Calculated properties

[PBE] MoSiC₂ (P6₃mc): cell parameter a = 3.114 Å, length of lattice vector c = 11.18 Å
[PBE] SiGe₇ (P4̄3m): mass per unit volume = 4.757 g/cm^3, average nearest-neighbor distance ⟨dNN⟩ = 2.462 Å, cell parameter a = 5.721 Å, average bond length from Ge to its 4 closest atoms = 2.482 Å, average bond length from Si to its 4 closest atoms = 2.446 Å
[PBEsol] HfTaTi₂Ge₄Si₄ (C222): mass per unit volume = 7.796 g/cm^3, average nearest-neighbor distance ⟨dNN⟩ = 2.584 Å, cell parameter a = 8.477 Å, lattice parameter b = 8.717 Å, length of lattice vector c = 4.947 Å, average bond length from Hf to its 10 closest atoms = 2.770 Å
[optB88-vdW] Mo₂WS₅Se (P3m1), Al substitutional on W (AlW), on 1 of 4 sublattice sites (remark: doubtful: it includes the strain energy of another functional's geometry): substitution energy E_sub = 2.53 eV
[r2SCAN] RuCuAl4 (I422), (100) surface, 8.9 Å film: WF = 4.39 eV
[rSCAN] Al₃As₂Sb (I4̄m2), (100) facet, 4.2 Å thick (remark: doubtful: it includes the strain energy of another functional's geometry): surface formation energy = 0.60 J/m²
[PBE] TaNb₃AsP₃ (Pmm2), neutral Nb vacancy (VNb) (next to 4 As and 2 P), calculated in a cell of 32 atoms: density of electronic states g(E) within roughly 0.4 eV on either side of the Fermi level = 0.428 states/eV per atom
[r2SCAN+D3(BJ)-ATM] TiSTe, neutral Ti vacancy (VTi) in a sheet, in-plane strain εxx = εyy = +3%, 36 atoms per cell, elemental reference states (remark: doubtful: it includes the strain energy of another functional's geometry): energy of formation = 4.31 eV
[PET-OMAD-S (machine-learned potential)] ZrTiO₄ (Pmma), (100) facet, 7.8 Å thick: surface formation energy = 0.79 J/m²
[PBE0] Al₄As₃P (P4̄3m) (remark: doubtful: it includes the strain energy of another functional's geometry): energy relative to the composition-weighted average of AlAs and AlP in their F4̄3m forms = 6.273 meV/atom
[LDA] Ge5C3 (P-43m): E_f = 0.63 eV/atom
[PBEsol] MgZnAl₄S₈ (F4̄3m): average ε∞ = 6.109, orientationally averaged refractive index in the long-wavelength limit = 2.472, extraordinary minus ordinary refractive index = 0.000
[PBEsol] Ga₂NP (P3m1), (112̄0) facet, 5.3 Å thick: average nearest-neighbor distance ⟨dNN⟩ = 2.002 Å, film thickness measured between the outermost atomic centers = 4.316 Å, shortest interatomic contact = 1.854 Å
[r2SCAN] CdSe (Fm-3m), (110) surface, 8.0 Å film: CBM depth below vacuum = 4.81 eV; vs lab value: CdSe (wurtzite, P63mc): electron affinity 4.95 eV (300 K)
[PW91] TaW (Cmmm), (100) facet, 9.6 Å thick: density of electronic states g(E) within roughly 0.2 eV on either side of the Fermi level = 1.231 states/eV per atom
[PBEsol] GeAsSe, Ga substitutional on Ge (GaGe) (site 2 of 2) in a sheet, on 1 of 8 sublattice sites: cell parameter a = 5.038 Å, lattice parameter b = 10.19 Å, vertical distance between the top and bottom atoms = 3.554 Å, average nearest-neighbor distance at the 4-coordinate dopant site = 2.463 Å, relative change in area per atom = 0.183 %